Computed values

Q: What does r²SCAN+rVV10 give for Sc7Zr2S11 in P-1, #2?
A: The density is 3.71 g/cm³, the energy above competing phases is 36 meV/atom, the cohesive energy is 5.90 eV/atom and the states at Fermi level is 0.25 per eV per atom.

Q: What does r²SCAN give for Sr2YSbO6 in P2_1/c, #14?
A: The bulk modulus is 145 GPa.

Task: estimate the r²SCAN+U result for Ba2FeCrO5 in Pmma.
Answer: volume 15.6 Å³/atom

Q: What does HSE give for BaSr2Tc2O7 in I4/mmm, #139?
A: The volume is 13.6 Å³/atom.

Task: estimate the r²SCAN result for Y3PdH5 in Pmmm, #47.
Answer: density 5.43 g/cm³, energy above competing phases 55 meV/atom, cohesive energy 3.89 eV/atom and states at Fermi level 0.31 per eV per atom

Q: What does r²SCAN+U give for BaFe2TiO6 in Cm, #8 (remark: the magnetic order is undecided)?
A: The net moment is 0.38 μB/atom.

Q: What does r²SCAN give for HfTi2Cr3Ge3 in Pnma, #62?
A: The largest atomic moment is 2.78 μB, the magnetisation is 0.00 T and the size of the spin polarisation at Fermi level is 0.00 %.

Q: What does r²SCAN give for GdS2 in P2_1/c, #14?
A: The energy of formation is -1.98 eV/atom.

Q: What does r²SCAN+rVV10 give for SrC3 in Pm, #6?
A: The density is 3.29 g/cm³, the energy above competing phases is 10 meV/atom, the cohesive energy is 6.39 eV/atom and the states at Fermi level is 0.27 per eV per atom.

Q: What does r²SCAN+rVV10 give for LaYHfSe5 in P2_1/c, #14?
A: The density is 6.98 g/cm³, the energy above competing phases is 16 meV/atom and the cohesive energy is 5.60 eV/atom.

Task: estimate the r²SCAN+U result for Cu4FeTiO6 in Cm, #8.
Answer: bulk modulus 144 GPa

Q: What does r²SCAN+rVV10 give for CuAgBi in P-1, #2?
A: The calculated band gap is 0.00 eV.

Q: What does r²SCAN+rVV10 give for Mg4Sb3As5 in Cm, #8?
A: The density is 4.94 g/cm³, the cohesive energy is 2.94 eV/atom and the states at Fermi level is 0.032 per eV per atom.

Task: estimate the r²SCAN result for InTiN2 in P3, #143.
Answer: energy of formation -0.91 eV/atom

Task: estimate the GGA-PBEsol result for Ta2Ir5Si in P-62m, #189.
Answer: energy of formation -0.68 eV/atom

Q: What does r²SCAN+rVV10 give for TiWO5 in P-1, #2?
A: The energy of formation is -2.73 eV/atom.

Task: estimate the r²SCAN+rVV10 result for Co2GeTe5 in P63/mmc.
Answer: density 7.27 g/cm³, energy above competing phases 139 meV/atom, cohesive energy 3.34 eV/atom and states at Fermi level 0.63 per eV per atom

Q: What does r²SCAN give for the (20-25) surface plane of alpha-Na2Ti3Cl8 (remark: may be polar)?
A: The surface energy is 0.37 J/m2.

Task: estimate the r²SCAN linear response, Monte Carlo result for TlMg2OsO6 in C2, #5 (transition: Néel).
Answer: Néel temperature by linear response 146 K

Task: estimate the r²SCAN+rVV10 result for NiAs-type MgSe.
Answer: calculated least direct gap 0.93 eV
Measurements on MgSe (zincblende, F-43m) find a band gap of 4.0 eV.

Q: What does r²SCAN give for Y3B in Pnma, #62?
A: The volume is 25.3 Å³/atom.

Task: estimate the r²SCAN result for the (02-21) surface of Y2Mn3Al in R-3m.
Answer: surface energy 1.42 J/m2

Q: What does r²SCAN give for TmPtScO5 in P3m1 (remark: 4f levels left out)?
A: The calculated least direct gap is 2.23 eV.

Q: What does r²SCAN+rVV10 give for HfZrSnO5 in P2_1/c, #14?
A: The volume is 13.0 Å³/atom.